Simulation summary

| Formula | Space group | Functional | Result |
|---|---|---|---|
| CoNb4Se8 | P63/mmc | r²SCAN | magnetization M 0.00 μB/atom |
| Ti6ZnSb | Pm-3 | GGA-PBEsol | ΔEf -0.27 eV atom⁻¹ |
| Nb3N2 | C2/m, monoclinic | r²SCAN | magnetization M 0.00 μB/atom |
| BiIn3Se2 (110) surface | I4/mmm, tetragonal | RPBE | E_surf 0.07 J/m² |